Formula; Method; Remark; Result
Ag diffusion along the (10-12)[1-210] symmetric tilt grain boundary in hcp Ru; PBEsol; the same calculation in r2SCAN missed its lab check; "activation energy including any defect formation (along [1-210]) 3.97 eV; activation energy including any defect formation (along [10-1-1]) 4.71 eV; activation energy in the easiest direction minus the bulk's -1.13 eV; activation energy in the easiest direction minus the bulk's, plus the segregation energy -1.73 eV"
Mg diffusion along the Σ5 (001) twist grain boundary in fcc Cu; r²SCAN; "this method missed its lab check; may depend on the cell's width"; "activation energy including any defect formation (along [310]) 0.84 eV; activation energy including any defect formation (along [-130]) 1.07 eV; activation energy in the easiest direction minus the bulk's -0.95 eV; activation energy in the easiest direction minus the bulk's, plus the segregation energy -1.42 eV"